Calculations on Cl on O's site next to interstitial O in monoclinic ZrO2 (P21/c) (charge -1, on the O site with 3 Zr at 2.05 to 2.16 Å, atom: Zr with 6 O at 2.07 to 2.19 Å and 1 Cl at 2.49 Å, 2.3 Å from the defect) with PBEsol ΔSCF on r2SCAN geometries (remark: such values missed their lab check, which had only other elements) yield a ΔEB(Zr 3d) relative to the perfect crystal of -0.05 eV.